Calculated properties

We ran r2SCAN+rVV10 on the reaction [C5H7O2]* + MoOCl4 → Cl* + [C5H7O2]MoOCl3* at a full inhibitor layer of acetylacetone (enol) (bound by Hacac + OH* → C5H7O2* + H2O; 3.6 per nm²) on amorphous Al₂O₃ film surface with an areal OH density of 7.2/nm² (1.11 nm² cell) (remark: an unconfirmed saddle; one patch of a glass that a learned potential made; the slab has a lower form) and found that its Mo–O distance between the reacting atoms in the transition state is 2.59 Å, its Cl–Al distance between the reacting atoms in the transition state is 2.78 Å, its Mo–Cl distance between the reacting atoms in the transition state is 2.40 Å and its O–Al distance between the reacting atoms in the transition state is 2.17 Å. We ran optB88-vdW//rev-vdW-DF2 on CH₃N(CH₃)CH₂C on the mixed aluminum/nickel-terminated NiAl (110) surface (remark: the same calculation in rev-vdW-DF2 missed its lab check) and found that its formation energy referenced to gas-phase CH₄, NH₃ and H₂ is 3.67 eV. We ran r2SCAN with semicore states on an O atom (bonded to 2 In and 1 Ga at 1.83 to 2.14 Å) in amorphous indium-gallium oxide (1:1 In:Ga) (defect-free, quenched sample 1) (remark: such values missed their lab check; a learned potential made the glass) and found that its ¹⁷O quadrupolar coupling constant C_Q is 5.00 MHz. When the gas-phase reaction GeF4 + H2O → GeF3(OH) + HF is calculated with ωB97M-V//PBE0-D3(BJ) (remark: not checked against measurements), the enthalpy of reaction at 298 K is 12.0 kJ/mol, the Gibbs free energy change of the reaction at 298 K and 1 bar is 6 kJ/mol, the Gibbs free energy change of the reaction at 500 K and 1 bar is 3 kJ/mol and the Gibbs free energy change of the reaction at 700 K and 1 bar is -1 kJ/mol. We ran r2SCAN with semicore states on an O atom (bonded to 2 In, 1 Ga and 1 Zn at 1.96 to 2.18 Å) in a-InGaZnO (In:Ga:Zn = 2:1:1) (defect-free, quenched sample 6) (remark: such values missed their lab check; a learned potential made the glass) and found that its ¹⁷O quadrupolar coupling constant C_Q is 1.60 MHz. We ran rev-vdW-DF2 on an antiparallel bilayer of WSi2N4 on MoSi2N4 in AbBcBbA AcCbCcA stacking (sites lettered from the bottom, anions in capitals, strained to a common lattice) (remark: not checked against measurements; sensitive to the choice of valence shells) and found that its energy relative to AbBcBbA BaAcAaB stacking is 73.72 meV per unit cell and its distance from the top atomic plane of the lower layer to the bottom atomic plane of the upper layer is 3.461 Å. When the reaction Mo(Cp)* + O* → Mo* + cyclo[CH(O)CHCHCHCH]* on Mo(111) is calculated with rev-vdW-DF2 (remark: this method missed its lab check; a lower path, on which other bonds change too, may exist; only an estimate, as no saddle converged), the activation energy E_a (reference: reactants adsorbed separately) is 3.39 eV. We ran DFT (r2SCAN) on Cl at the Ir(111)/β-Si₃N₄(0001) coincidence interface (one solute atom per 1.60 nm², matched at 25:3 surface cells, rotated by 30°, Si3N4 strained by 3.2% and 3.2%) (remark: not checked against measurements; an idealized interface, with no sites tried inside the Si3N4) and found that its E_seg at the most favorable segregation site, relative to a substitutional site in bulk Ir (negative if bound) is -4.24 eV. When an O vacancy in a stack of amorphous HfO₂ sandwiched between TaN(001) electrodes (9.1 Å from the electrode's outer plane at interface 1, in the amorphous HfO2, at a site bonded to 4 Hf, 8.0×10¹³ per cm²) is calculated with hybrid DFT (HSE06) (remark: one site in one model; not checked against measurements), the formation energy at the Fermi energy of the electrode, using the O₂ molecule as the chemical potential reference is 6.10 eV, the reaction energy for O scavenging from this site by the electrode, interstitial incorporation in its interior (negative = exothermic) is 5.57 eV, the energy change on transferring O from this site to a pre-existing N vacancy in the gate metal (negative if favorable) is 4.57 eV and the energy change on moving this site's O atom to the closer interface (negative if energetically favorable) is 1.06 eV. We ran r2SCAN ΔSCF on r2SCAN+rVV10 geometries on a Br atom (bonded to Si of the surface; one of 2 alike) of reacted Br2 (split into 2 × Br (on Si)) on bare Si(100), with buckled dimers (p(2×2)) (coverage 0.85 per nm²) (remark: not checked against measurements; other products may be lower) and found that its Br 3d5/2 core-electron binding energy shift (ΔCEBE) relative to Br bound to Br in an isolated Br₂ molecule is -3.33 eV, its ΔBE_initial(Br 3d5/2) vs Br bonded to Br in gas-phase Br₂ is -1.07 eV and its final-state relaxation contribution to the Br 3d5/2 chemical shift referenced to Br bonded to Br in the free Br₂ molecule is -2.26 eV. We ran r2SCAN-D4//ωB97X-D3(BJ) on gaseous SiS2 (name: silicon disulfide) (remark: this method's mean absolute error is over its lab check's limit) and found that its vertical ionization potential is 10.14 eV. We ran r2SCAN + T-matrix and Boltzmann transport on the Co_C defect in 4H-silicon carbide (4H polytype, quasi-cubic (k) C site, charge -1, Co relaxed off the site, like an interstitial beside a vacancy, no free-carrier scattering, 1e20 defects/cm³) (remark: this method missed its lab check on dopants that give free carriers; the defect's scattering is probably a little low) and found that its in-plane (⊥ c) lattice thermal conductivity at room temperature is 150 W/(m K) and its κ_ph(300 K) along c is 142 W/(m K). When ZrO₂ (polar orthorhombic, No. 29) doped with Al and Ta on 3.12% and 3.12% of the cation sites respectively (stress-free, one quasi-random Zr30AlTaO64 cell, uniform polarization reversal through the tetragonal structure) is calculated with r2SCAN+rVV10, the volume per cation site (TS) is 33.85 Å3 and the calculated E_gap (at the transition state) is 4.32 eV. We ran CCSD(T)//PBE0-D3(BJ) on the gas-phase reaction Al(Me-amd)Cl2 → Al(Me-amd)Cl + Cl (Me-amd: N,N'-dimethylacetamidinate) (remark: not checked against measurements) and found that its enthalpy of reaction at 298 K is 515.1 kJ/mol. We ran r2SCAN+rVV10 on a shorted capacitor of tetragonal (P4mm) PbTiO3 (001) between SrO-ended SrRuO3(001) electrodes (17 cation planes thick, ending in TiO2, cubic perovskite SrRuO3 strained to fit the film, abrupt single-domain model, with Hf in place of all the outermost cations at its top interface) (remark: not checked against measurements; carriers spilled into the film in r2SCAN+rVV10, so barriers and fields reflect a pinned band edge, not the interface) and found that its top-electrode voltage at which both polarization states are equally stable (to first order) is -0.31 V. We ran rev-vdW-DF2 on a 2-atom Co cluster on α-cristobalite SiO₂(101) at 4.9 F nm⁻² (unreacted with the surface) (remark: the same calculation in r2SCAN+rVV10 missed its lab check; the flat form isn't level) and found that its energy of the heaped or upright form less the flat-lying form is 0.14 eV.